* SiO2 on Si3N4, Si atom (bonded to 4 N at 1.66 to 1.85 Å; 2.8 Å from the defect's centre; 4.5 Å into the amorphous Si3N4 from the other interface) at a Si dangling bond (backed by three N) with Sb in place of the Si (charge +1; spin moment 1 μB; 6.7 Å into the amorphous Si3N4 from the interface) in a stack: HSE06 ΔSCF (remark: atoms' shifts narrowly missed their lab check; one small model of the interface; the mean of any spin-split line; the frozen core made Si's shifts 12% too large in test molecules) Si 2p chemical shift from the average binding energy in the bulk-like region of the amorphous Si3N4 in the absence of the defect 0.42 eV
* (101)-oriented alpha-cristobalite SiO2 with 4.9 Q3 Si-OH surface sites per nm², band of the symmetric N-C stretch of CH3 bonded to N (one mode per cell) at the reacting site before the step O-Hf(C5H5)(NMe2)(OH)* + H2O → O-Hf(C5H5)(OH)2* + HNMe2 (earlier: HfCp(NMe2)3 binds at O-H and loses NMe2 as HNMe2, then H2O replaces the grafted group's NMe2 with OH, releasing HNMe2), cell area 1.6 nm²: GGA-PBEsol (remark: not checked against measurements) IR intensity per cell with the field normal to the surface 65 km/mol
* diamond cubic Si [Fd-3m], B on Si's site next to interstitial Si, net spin 0 μB at charge +1 and 1 μB at charge 0: HSE06 + one-dimensional multiphonon theory (remark: one charge is never the lowest (negative U); the carrier changes its orbital on the way; such values missed their lab check badly, and real capture can be far faster) direct nonradiative multiphonon hole capture cross section at T = 300 K, initial charge state 0 9.6e-17 cm², direct nonradiative multiphonon hole capture cross section at T = 150 K, initial charge state 0 2.4e-17 cm², direct nonradiative multiphonon hole capture cross section at T = 450 K, initial charge state 0 2.2e-16 cm², hole capture coefficient Cp at 300 K by direct multiphonon capture, initial charge state 0 1.5e-09 cm³/s, local Arrhenius activation energy of the cross-section for capturing a hole at charge 0, near 300 K 0.05 eV
* SiO2 layer on the (110) surface of silicon, added Cl atom (bonded to 1 Si at 2.01 Å; 4.9 Å into the amorphous SiO2 from the interface) at a Si dangling bond (backed by three O) with added Cl (charge 0; 4.6 Å into the amorphous SiO2 from the interface) in a stack: HSE (remark: one small model of the interface) chlorine partial atomic charge (IAO scheme, ground state) -0.27 e